Computed values

When gaseous RuMeF (name: fluoro(methyl)ruthenium) is calculated with ωB97X-D3(BJ), the Ru Hirshfeld charge is 0.60 e, the charge on the methyl ligand from Hirshfeld population analysis is -0.24 e, the F Hirshfeld charge is -0.37 e, the unpaired spin population on ruthenium from Hirshfeld analysis is 3.62, the Hirshfeld spin on the Me ligand is 0.17 and the unpaired spin population on fluorine from Hirshfeld analysis is 0.20.